Simulation summary

formula  case  theory  remark  isotropic ¹¹⁵In hyperfine coupling [MHz]  principal ¹¹⁵In hyperfine value (smallest in size) [MHz]  principal ¹¹⁵In hyperfine value (middle in size) [MHz]  principal ¹¹⁵In hyperfine value (largest in size) [MHz]
amorphous InGaZnO4 of low density (5.53 g/cm³)  In atom (neighbours O at 2.07, 2.17, 2.20, 2.24 and 2.32 Å; nearest metal Ga at 3.09 Å; 2.11 Å from the defect) at an O vacancy (charge +1; the missing O was bonded to 2 In and 2 Ga; nearest metals Ga at 1.9 Å, In at 2.1 Å, Ga at 2.5 Å, In at 2.6 Å and Ga at 3.4 Å)  LAK on r2SCAN geometries  not checked against measurements; a learned potential made the glass; the isotropic part lacks core polarization; this form is never the stable one in HSE06  845  807  810  918